| formula | system | theory | product-state length of the newly formed Mo–Cl bond [Å] | product-state length of the newly formed O–Si bond [Å] |
|---|---|---|---|---|
| Si(100)-(2×1) with two Cl per dimer, one on each dimer atom | reaction Cl* + MoO2Cl2 → MoO2Cl3* (bound by one of its O in the place of that Cl), surface cell area 1.18 nm² | r2SCAN+rVV10 | 2.36 | 1.65 |